Calculated properties

At the r2SCAN level, MnNi6Ge [P4/mmm] shows a colour CIELAB (L*) of 84, a colour CIELAB (a*) of -2, a colour CIELAB (b*) of 5 and a colour CIELAB (C*) of 5.